Computed values

Within DFT-r2SCAN, the C_O–Zr_Hf center in baddeleyite-type hafnium dioxide (charge -2, on the O site with 4 Hf at 2.14 to 2.25 Å, atom: Hf with 6 O at 2.08 to 2.31 Å and 1 C at 2.10 Å, 2.1 Å from the defect) is found to have a ground-state q_Bader(Hf) of 2.50 e and a shift in the QTAIM atomic charge of Hf from its value in the defect-free crystal of -0.15 e.